DFT results

Formula, Symmetry, Case, Functional, Remark, Result
Ge₄Se₃S, "P-1, no. 2", "tungsten in an interstitial position (Wᵢ), chemically ordered alloy", hybrid DFT (HSE06), a lower state may be missing; a charge may not be stable; a further charge may be stable; this method missed its lab check, maximum stable charge state 4 e; lowest thermodynamically stable charge state -3 e
2H-MoSe2, P63/mmc, interstitial Cr, r2SCAN+rVV10 with HSE06 band edges, a lower state may be missing; a charge may not be stable; a further charge may be stable, maximum stable charge state 2 e
3R-molybdenum disulfide, "R3m, no. 160", platinum dopant on a molybdenum site (Pt_Mo), DD-RSH-CAM, -, maximum stable charge state 0.00 e
HZO, "P2₁, no. 4", "sulfur dopant on an oxygen site (S_O), ordered alloy, 2a site coordinated by 2 Zr, 1 Hf and 1 O at an average distance of 2.21 Å", r2SCAN with HSE06 band edges, a further charge may be stable, maximum stable charge state 6 e
Aurivillius-phase SrBi2Ta2O9, Cmc21, Ga on Ta's site, hybrid DFT (HSE06), -, maximum stable charge state 2 e; lowest thermodynamically stable charge state -2 e
α-quartz germanium dioxide, -, beryllium dopant on a germanium site (Be_Ge), hybrid DFT (HSE06), a charge may not be stable; the carriers may be the host's own, maximum stable charge state 4 e
Al₄Sb₃As, "P-43m, no. 215", "oxygen dopant on an arsenic site (O_As), chemically ordered alloy", r2SCAN+rVV10 with HSE06 band edges, a further charge may be stable; this method missed its lab check, maximum stable charge state 1 e; lowest thermodynamically stable charge state -1 e
Al₃InP₄, "P-43m, no. 215", "strontium dopant on an indium site (Sr_In), chemically ordered alloy", hybrid DFT (HSE06), a charge may not be stable; a further charge may be stable; not checked against measurements, maximum stable charge state 3 e
zircon-type ZrSiO₄, -, boron dopant on a zirconium site (B_Zr), DD-RSH-CAM, this method missed its lab check, maximum stable charge state 3 e; lowest thermodynamically stable charge state -1 e
Al₂SbAs, "P-4m2, no. 115", "germanium dopant on an antimony site (Ge_Sb), chemically ordered alloy", r2SCAN+rVV10 with HSE06 band edges, this method missed its lab check, maximum stable charge state 0.00 e; lowest thermodynamically stable charge state -1 e
luzonite AlGa₃As₄, -, "chromium dopant on an aluminum site (Cr_Al), chemically ordered alloy", r2SCAN with HSE06 band edges, this method missed its lab check, maximum stable charge state 1 e
Zn4SeS3, P-43m, "interstitial F, an ordered alloy", hybrid DFT (HSE06), a lower state may be missing; this method missed its lab check, maximum stable charge state 1 e; lowest thermodynamically stable charge state -1 e